compound & case & theory & remark & result \\
\hline
Ge dangling bond with O_3 back-bonding and an added Br, near the GeO$_{2}$-on-Ge(001) interface & d$_{int}$ = 3.6 Å (in a-GeO$_{2}$, from interface #2) & DFT-r2SCAN & one site in one model; a nearby site is lower; a lower state of another sort isn't counted; the site was built around H, so may be tight; a lower structure may be missing; not checked against measurements & energy of passivation with Br$_{2}$ molecules as the source or sink of atoms (E$_{F}$ midway between the Ge VBM and CBM, negative if exothermic) -1.61 eV; passivation reaction energy ΔE$_{r}$ (products minus reactants, HBr source, 1/2 H$_{2}$ by-product, E$_{F}$ at mid-gap of Ge) -1.08 eV \\
near-interface Si dangling bond (three Si–C back bonds) in polar-face 4H-SiC/SiO$_{2}$ after Br addition & at a depth of 0.8 Å in 4H-SiC, measured from interface 1 between its Si face (0001) and SiO$_{2}$ & HISS & one site in one model; the site was built around H, so may be tight; a lower structure may be missing; its depth differs with its charge; not checked against measurements & passivation reaction energy E$_{r}$ w.r.t. Br$_{2}$ molecules, with the Fermi energy at the centre of the 4H-SiC band gap (negative values exothermic) -0.59 eV; passivation reaction energy (negative if exothermic) from HBr, releasing 1/2 H$_{2}$, Fermi level at mid-gap of 4H-SiC -0.03 eV \\